{"formula": "one Li atom on free-standing monolayer h-BN with a six-atom hole (one ring)", "case": "as adsorbed, periodic sheet model with 66 atoms", "xc": "HSE06+rVV10 on r2SCAN+rVV10 geometries", "energy of the highest occupied state referenced to the atom-side vacuum level [eV]": -5.16, "E_LUMO − E_vac (atom side) [eV]": -2.63}
{"formula": "isolated Au atom on suspended defect-free single-layer 2H-MoS2, strained 2% biaxially in tension", "case": "as adsorbed, periodic sheet model with 81 atoms", "xc": "HSE06+rVV10 on r2SCAN+rVV10 geometries", "energy of the highest occupied state referenced to the atom-side vacuum level [eV]": -5.22, "E_LUMO − E_vac (atom side) [eV]": -4.68}
{"formula": "one In atom on a free-standing 1H-MoSe2 sheet with a MoSe3 vacancy complex cut from the top side, three Se neighbours of the missing Mo being absent", "case": "adsorbed from above, 77-atom sheet supercell", "xc": "r2SCAN+rVV10", "energy of the highest occupied state referenced to the atom-side vacuum level [eV]": -5.11, "E_LUMO − E_vac (atom side) [eV]": -4.55}
{"formula": "Na adatom on freestanding h-BN (monolayer) with a four-atom pore, made by removing one N and its three neighbours, with each of the 6 rim atoms capped by a single H", "case": "as adsorbed, periodic sheet model with 74 atoms", "xc": "r2SCAN+rVV10", "energy of the highest occupied state referenced to the atom-side vacuum level [eV]": -3.15, "E_LUMO − E_vac (atom side) [eV]": -2.02}
{"formula": "lone indium atom on a free-standing one-layer 1H-MoS2 membrane with a top-side S vacancy dimer", "case": "adsorbed from above, 79-atom sheet supercell", "xc": "r2SCAN+rVV10", "energy of the highest occupied state referenced to the atom-side vacuum level [eV]": -5.27, "E_LUMO − E_vac (atom side) [eV]": -4.80}
{"formula": "lone Pd atom on a substrate-free h-BN monolayer having a divacancy", "case": "as adsorbed, periodic sheet model with 70 atoms", "xc": "HSE06+rVV10 on r2SCAN+rVV10 geometries", "energy of the highest occupied state referenced to the atom-side vacuum level [eV]": -6.11, "E_LUMO − E_vac (atom side) [eV]": -4.05}
{"formula": "one Re atom on free-standing monolayer h-BN with a six-atom hole (one ring)", "case": "as adsorbed, periodic sheet model with 66 atoms", "xc": "HSE06+rVV10 on r2SCAN+rVV10 geometries", "energy of the highest occupied state referenced to the atom-side vacuum level [eV]": -5.62, "E_LUMO − E_vac (atom side) [eV]": -3.23}
{"formula": "one Rh atom on free-standing monolayer 1H-MoTe2 with O in place of one Te of the upper face", "case": "where it lands from above, in a periodic sheet of 63 atoms", "xc": "r2SCAN+rVV10", "energy of the highest occupied state referenced to the atom-side vacuum level [eV]": -4.77, "E_LUMO − E_vac (atom side) [eV]": -4.29}
{"formula": "lone Ta atom on a substrate-free h-BN monolayer having a divacancy", "case": "as adsorbed, periodic sheet model with 70 atoms", "xc": "HSE06+rVV10 on r2SCAN+rVV10 geometries", "energy of the highest occupied state referenced to the atom-side vacuum level [eV]": -4.70, "E_LUMO − E_vac (atom side) [eV]": -2.69}
{"formula": "one V atom on free-standing monolayer h-BN with a four-atom hole (one N and its three neighbours) whose 6 rim atoms are replaced by O", "case": "where it lands, in a periodic sheet of 68 atoms", "xc": "HSE06+rVV10 on r2SCAN+rVV10 geometries", "energy of the highest occupied state referenced to the atom-side vacuum level [eV]": -2.90, "E_LUMO − E_vac (atom side) [eV]": -1.67}
{"formula": "Pt single atom on defective free-standing 1H-MoS2 monolayer with one missing Mo atom", "case": "as adsorbed, periodic sheet model with 80 atoms", "xc": "r2SCAN+rVV10", "energy of the highest occupied state referenced to the atom-side vacuum level [eV]": -5.42, "E_LUMO − E_vac (atom side) [eV]": -4.92}
{"formula": "isolated Ni atom on suspended single-layer h-BN containing a V_B, strained 2% biaxially in tension", "case": "as adsorbed, periodic sheet model with 71 atoms", "xc": "HSE06+rVV10 on r2SCAN+rVV10 geometries", "energy of the highest occupied state referenced to the atom-side vacuum level [eV]": -6.24, "E_LUMO − E_vac (atom side) [eV]": -4.43}
{"formula": "K single atom on defective free-standing 1H-MoSe2 monolayer with one missing Mo atom", "case": "as adsorbed, periodic sheet model with 80 atoms", "xc": "r2SCAN+rVV10", "energy of the highest occupied state referenced to the atom-side vacuum level [eV]": -4.33, "E_LUMO − E_vac (atom side) [eV]": -4.00}
{"formula": "one Sn atom on free-standing monolayer 1T-HfS2 with two S vacancies, one in each face and as close as they can be", "case": "where it lands, in a periodic sheet of 46 atoms", "xc": "HSE06+rVV10 on r2SCAN+rVV10 geometries", "remark": "the spin state depends on the k-mesh", "energy of the highest occupied state referenced to the atom-side vacuum level [eV]": -5.08, "E_LUMO − E_vac (atom side) [eV]": -4.80}
{"formula": "one Ga atom on free-standing monolayer h-BN with a six-atom hole (one ring)", "case": "as adsorbed, periodic sheet model with 66 atoms", "xc": "HSE06+rVV10 on r2SCAN+rVV10 geometries", "energy of the highest occupied state referenced to the atom-side vacuum level [eV]": -5.79, "E_LUMO − E_vac (atom side) [eV]": -4.03}
{"formula": "one Cu atom on a free-standing 1H-WSe2 sheet missing one complete WSe_6 trigonal prism", "case": "as adsorbed, periodic sheet model with 74 atoms", "xc": "r2SCAN+rVV10", "energy of the highest occupied state referenced to the atom-side vacuum level [eV]": -5.23, "E_LUMO − E_vac (atom side) [eV]": -5.03}